Task: estimate the r²SCAN+rVV10 on rescaled PBEsol geometries result for the solute W on the (111) surface of Cu in Fm-3m (unreconstructed, with the B step (close-packed, with a triangular microfacet), on the vicinal (332) surface with terraces 11.7 Å wide, one W per 7.6 Å of step, with W in place of a step-edge Cu atom).
Answer: atomic magnetic moment of tungsten 1.6 μB

Task: estimate the binary-encounter-Bethe (BEB) theory on Hartree-Fock orbitals with an ωB97M-V threshold result for gaseous Cp (name: cyclopentadienyl radical) (remark: not checked against measurements).
Answer: total cross section for ionization by electron impact at 10 eV 0.298 Å², total cross section for ionization by electron impact at 12 eV 0.840 Å², total cross section for ionization by electron impact at 15 eV 1.75 Å², total cross section for ionization by electron impact at 20 eV 3.88 Å², total cross section for ionization by electron impact at 30 eV 7.24 Å² and total cross section for ionization by electron impact at 50 eV 10.1 Å²

Q: What does ωB97M-V/SMD//B3LYP-D4 with no outer waters give for the aqueous species Cu(C$_3$H$_3$O$_4$)(H$_2$O)$_4$⁺ (square pyramidal, doublet, ligand bound by 1 carboxyl O, protonated at carboxyl O; ligand, in any protonation state: malonate)?
A: The IAO partial charge of Cu is 1.45 e, the intrinsic atomic orbital charge on the malonate ligand is -0.67 e, the average IAO charge per water ligand is 0.05 e, the highest IAO charge on any H atom is 0.445 e and the integrated spin density on Cu is 0.77.

Q: What does HSE06+rVV10 on r²SCAN+rVV10 geometries give for Al single atom on a free-standing 1H-MoS$_2$ monolayer with a single O-for-S substitution in the top S layer (binding site reached from above, in-plane periodic sheet, 81 atoms per cell excluding the adatom) (remark: the spin state depends on the k-mesh)?
A: The E$_{HOMO}$ vs. vacuum level on the side with the atom is -4.62 eV and the lowest unoccupied molecular orbital (LUMO) energy with respect to the vacuum on the atom's side of the sheet is -4.25 eV.

Task: estimate the harmonic transition-state theory on rev-vdW-DF2 result for the reaction Ir(MeCp)(cod)* + O* → Ir(MeCp)* + cyclo[CH(O)CH2CH2CHCHCH2CH2CH]* on Ir(111) (cod: 1,5-cyclooctadiene) (remark: this method missed its lab check on barriers; the path may rise further; only an estimate, as no saddle converged).
Answer: log10 of the forward rate constant in site⁻¹ s⁻¹ at 200 °C and unit coverages -6.1, log10 of the forward rate constant in site⁻¹ s⁻¹ at 300 °C and unit coverages -2.7, log10 of the forward rate constant in site⁻¹ s⁻¹ at 400 °C and unit coverages -0.2 and common logarithm of the rate constant of the back reaction in s⁻¹ per site, at 300 °C and unit coverages -19.0

Task: estimate the ωB97M-V/SMD//B3LYP-D4 with 12 explicit outer waters result for aqueous [Cu(C2H4N4)(OH)(H2O)3]⁺ (square pyramidal, doublet, ligand bound by 1 ring N, protonated at ring N; ligand, in any protonation state: 3-amino-1,2,4-triazole).
Answer: net IAO charge on the outer-sphere waters 0.11 e

Q: What does PBEsol on HSE06 geometries give for N on O's site in rutile SnO2 in P42/mnm (charge +1, spin 1, about Cs symmetry, nucleus: Sn with 6 O at 2.06 to 2.08 Å, 3.6 Å from the atom with the most spin) (remark: this charge is never the stable one)?
A: The Voronoi atomic spin population ρ is -0.001 electrons.

Q: What does LAK on r²SCAN geometries give for an In atom (with a share of the trapped electrons; neighbours O at 2.08, 2.15, 2.24, 2.41 and 2.48 Å; nearest metal Ga at 2.58 Å; 1.77 Å from the defect) at an O vacancy holding one H (charge -1; as H on metal; the missing O was bonded to 1 In and 3 Zn; nearest metals Ga at 1.5 Å, In at 1.8 Å, Zn at 2.5 Å, Zn at 2.6 Å and Zn at 3.3 Å) in amorphous indium gallium zinc oxide with an atomic ratio of In:Ga:Zn = 1:1:4 (remark: such values missed their lab check, which had only other elements; a learned potential made the glass; metals trap two of the electrons, and in HSE06 such forms are almost never as stable as charge +1)?
A: The C_Q (e²qQ/h) of ¹¹⁵In is 340 MHz and the asymmetry η$_Q$ of the quadrupole coupling tensor is 0.89.

Task: estimate the DFT-r2SCAN result for a substitutional W impurity (WTa) in Ta in Im$\bar{3}$m (remark: not checked against measurements).
Answer: E$_{sol}$(W) vs. bulk W -0.20 eV

Task: estimate the HSE06 on r²SCAN+rVV10 geometries result for polar orthorhombic (Pca21) HfO$_2$ with Ba on 3.12% of the cation sites and compensating vacancies on 1.56% of the O sites ((111)-oriented film at -2% biaxial strain, single Hf$_{31}$BaO$_{63}$ special quasirandom structure, lowest unconstrained polarization-switching path found for 32 formula units) (remark: not checked against measurements).
Answer: activation barrier for ferroelectric switching 26.6 meV per formula unit

Task: estimate the LAK on r²SCAN geometries result for heavily doped InGaZnO$_4$ (R3m) in which 3.1×10²¹ tungsten atoms per cm³ replace 25% of the indium atoms (ordered uncharged dopants in a crystal with separate gallium and zinc layers, r2SCAN-optimized lattice of the undoped material, spin-orbit effects ignored) (remark: the same calculation in HSE06 missed its lab check; dopant states pin the Fermi level, so the carrier count is an estimate).
Answer: calculated change in E$_g$ with doping (host-like valence edge to host-like conduction edge) 0.119 eV

Q: What does r²SCAN+rVV10 give for a vacuum-separated Hf$_{0.5}$Zr$_{0.5}$O$_2$ (011) slab containing 5 cation planes and constructed from the non-centrosymmetric orthorhombic structure (space group Pca2_1) (P$_s$ along c, interleaved Hf and Zr atomic layers, nothing adsorbed) (remark: not checked against measurements; includes the effect of the field from its faces' net charge; it may have no barrier to the lower form; only metastable)?
A: The surface excess energy per unit area relative to the parent crystal, averaged over both sides is 2.019 J/m^2, the energy difference E − E$_m$ (m: bulk monoclinic P21/c phase) is 983.5 meV per cation and the energy relative to the most stable structure found for this film is 32 meV per cation.